DFT results

zirconium germanate (space group Cmmm, #65) by TASK -> direction-averaged hole mass m_h (harmonic mean) 1.901 m_0
rock-salt TiN (space group Fm-3m), -0.75% uniaxial strain along [110] by GFN1-xTB (tight binding) (remark: without LO-TO splitting) -> highest Γ-point phonon frequency 296 1/cm